Calculated properties

PBEsol predicts that the band of the symmetric N-C stretch of CH3 bonded to N (one mode per cell) at the reacting site before the step SiMe3* → SiMe2* + Me* (earlier: SiMe3(NMe2) dissociates at its bond to NMe2) on bare Ir(111) (1.0 nm² cell) (remark: such values missed their lab check in r2SCAN+rVV10) has a harmonic wavenumber of 917 cm-1.

DD-RSH-CAM predicts that a substitutional silver impurity at the zinc site in MgO$_2$Zn (space group Pmc2$_1$, #26) (atomically ordered alloy) (remark: this method missed its lab check) has a highest stable charge of 1 e and a lowest stable charge of -1 e.

scalar-relativistic CCSD(T) gives an isolated pair of neutral Al and Ru atoms (lowest electronic state found, head-on collision, by centre-of-mass energy) (remark: not checked against measurements) a distance of closest approach (at 10 eV) of 1.454 Å, a distance of closest approach (at 30 eV) of 1.244 Å, a distance of closest approach (at 100 eV) of 0.989 Å, a distance of closest approach (at 1000 eV) of 0.515 Å and a distance of closest approach (at 3000 eV) of 0.3451 Å.

ωB97X-D3(BJ) predicts that the reaction Mo(N(CH$_3$)$_2$)4(g) + Si$_2$H$_6$(g) → Mo(N(CH$_3$)$_2$)3(SiH$_3$)(g) + SiH$_3$N(CH$_3$)$_2$(g) (remark: a ground state's spin is unsure) has a Mo-Si distance (new bond in the first product) of 2.48 Å, a Mo-Si Mayer bond order (new bond in the first product) of 0.99 and a Hirshfeld charge on the Mo in the first product of 0.58 e.

r2SCAN predicts that an In atom (bonded to 5 O; to 6 O without the defect; 2.46 Å from the defect) at an O vacancy holding one H (charge +1; as H on metal; the missing O was bonded to 2 In and 2 Zn; nearest metals Zn at 1.7 Å, Zn at 1.8 Å, In at 2.5 Å, In at 2.7 Å and Zn at 3.6 Å) in a-InGaZnO (In:Ga:Zn = 3:1:1) (remark: not checked against measurements; a learned potential made the glass; without the cell's charged background, about 0.2 eV higher per unit of positive charge; with the core hole its sign may differ) has an initial-state In 1s binding-energy shift (relative to its element's mean in the defect-free film) of 0.28 eV and an initial-state In 1s binding-energy shift (relative to the same atom without the defect) of 0.42 eV.

RPBE gives diffusion of the Re$_{\mathrm{Ta}}$-V$_{\mathrm{Ta}}$ complex in theta-tantalum mononitride (space group P$\bar{6}$m2, #187) (path: the lowest for long-range travel within one plane) (remark: a rival form or path lies close; not checked against measurements) a migration volume (positive if pressure raises the barrier) of 6.3 Å³, a slope of the migration barrier with tensile biaxial strain in the (001) plane of -241 meV/%, a slope of the migration barrier with tensile strain under uniaxial stress along [100] (minimum over orientations) of -145 meV/% and a slope of the migration barrier with tensile strain under uniaxial stress along [100] (maximum over orientations) of -9 meV/%.

HSE06 gives a substitutional aluminum impurity at the silicon site in zircon (ZrSiO$_4$) (charge +1, spin 1, about C2 symmetry, nucleus: O with 1 Si at 1.63 Å and 2 Zr at 2.14 to 2.28 Å, 2.81 Å from the atom with the most spin, mean of 2 alike) (remark: a lower, rearranged state exists) an isotropic ¹⁷O hyperfine coupling a of -1.31 MHz, an axial ¹⁷O hyperfine coupling b (A∥ = a + 2b) of -2.10 MHz, a quadrupole coupling eQVzz/h of ¹⁷O of -2.50 MHz, a field-gradient asymmetry η of 0.74, a net spin on the atom (in its Voronoi cell) of 0.021 electrons and a net p spin on the atom (in its PAW sphere) of 0.019 electrons.

rev-vdW-DF2 gives the transition state for F diffusion into Cu(100) (the most weakly bound atom of an adsorbed layer of 10.2 F atoms/nm² (6 per cell), with the others left on the surface, between its most stable site on the surface and that 2.15 to 4.3 Å deep) (remark: rough, as the saddle is mainly a motion of other atoms; the saddle leads to a state with another adatom moved) a vibrational frequency of F in the fixed host (lower of two modes across the path) of 207 cm⁻¹ and a vibrational frequency of F in the fixed host (higher of two modes across the path) of 368 cm⁻¹.

DD-PBE0 on HSE06 geometries gives a complex of a substitutional molybdenum impurity at the indium site and a substitutional aluminum impurity at the indium site in c-indium(III) oxide (charge +2, spin 1/2, on the In site with 6 O at a mean 2.18 Å and the In site with 6 O at a mean 2.19 Å, about C1 symmetry, nucleus: O with 1 Mo at 1.94 Å and 3 In at 2.23 to 2.35 Å, 1.94 Å from the atom with the most spin) an isotropic ¹⁷O hyperfine coupling a of -2.75 MHz, an axial ¹⁷O hyperfine coupling b (A∥ = a + 2b) of -8.24 MHz, a quadrupole coupling eQVzz/h of ¹⁷O of 1.90 MHz and a net spin on the atom (in its Voronoi cell) of 0.053 electrons.

r2SCAN gives Re on Al's site in alpha-Al2O3 (space group R-3c) (charge +4, atom: O with 1 Re at 1.82 Å and 3 Al at 1.96 to 2.21 Å, 1.8 Å from the defect) a Bader charge of O (ground state) of -1.18 e and a change in the Bader charge of O (from the perfect crystal) of 0.49 e.

LAK on r²SCAN geometries gives an O atom (bonded to 1 In and 3 Zn; to 2 In and 2 Zn without the defect; 3.69 Å from the defect) at interstitial H (charge -1; as a hydroxyl; nearest metals Zn at 2.7 Å, In at 2.7 Å, Zn at 2.8 Å, Zn at 3.1 Å and Zn at 3.1 Å) in a-In-Zn-O (cation ratio In:Zn = 1:2) (remark: such values missed their lab check; a learned potential made the glass; it may ionize in a larger cell; metals trap two of the electrons, and in HSE06 such forms are almost never as stable as charge +1; includes a lasting rearrangement of the glass) a quadrupole coupling C_Q of ¹⁷O of -2.20 MHz.

rev-vdW-DF2 predicts that the band of the rock of SiH3 bonded to Si (mixed with the motion of the slab's own bonds; Si-Cl stretch of Cl bonded to Si; 2 modes per cell) at the reacting site after the step SiH3Cl(g) → SiH3* + Cl* (at the two atoms of one dimer (bare Si and bare Si)) on otherwise H-covered Si(001)-2×1 (2.4 nm² cell) (remark: not checked against measurements; the product may have lower forms) has an infrared intensity (per cell, field normal to the surface) of 8.7 km/mol.

LAK on r²SCAN geometries gives a Zn atom (bonded to 4 O; to 3 O without the defect; 2.68 Å from the defect) at interstitial H (charge -1; as a hydroxyl; nearest metals Ga at 2.4 Å, Zn at 2.5 Å, Zn at 2.5 Å, Zn at 2.7 Å and Zn at 2.7 Å) in amorphous Ga-Zn oxide (Ga:Zn = 1:2) (remark: such values missed their lab check; a learned potential made the glass; metals trap two of the electrons, and in HSE06 such forms are almost never as stable as charge +1; includes a lasting rearrangement of the glass) a quadrupole coupling C_Q of ⁶⁷Zn of 24.9 MHz.

optB86b-vdW on r²SCAN geometries gives vacancy-mediated cadmium diffusion in hafnium monocarbide (space group Fm$\bar{3}$m, #225) (Hf-site species + V_Hf pair, chemical-potential range cut off by elemental precipitation or spontaneous vacancies, stability against other compounds not imposed) (remark: the same calculation in r2SCAN missed its lab check; a lower resting form isn't counted; a lower path may be missing; diffusion in real samples may be far faster) an activation energy of diffusion with equilibrium vacancies (Hf-rich) of 10.12 eV and an activation energy of diffusion with equilibrium vacancies (C-rich) of 8.70 eV.

HSE06 gives Zn on Ga's site next to Zn on Ga's site in zinc-blende GaP (space group F-43m) (charge -1, spin 1/2, about C2v symmetry, nucleus: P with 3 Ga at 2.34 to 2.36 Å and 1 Zn at 2.39 Å, 3.82 Å from the atom with the most spin, mean of 2 alike) (remark: probably depends on the cell's size) a net spin on the atom (in its Voronoi cell) of 0.094 electrons, a net s spin on the atom (in its PAW sphere) of 0.004 electrons and a net p spin on the atom (in its PAW sphere) of 0.058 electrons.

LAK on r²SCAN geometries gives an O atom (bonded to 4 In; 2.79 Å from the defect) at an O vacancy (charge 0; the missing O was bonded to 3 In; nearest metals In at 1.5 Å, In at 1.9 Å, In at 2.7 Å, In at 2.8 Å and Zn at 2.9 Å) in a-In-Zn-O (cation ratio In:Zn = 5:1) (remark: such values missed their lab check; a learned potential made the glass) a quadrupole coupling C_Q of ¹⁷O of 2.34 MHz.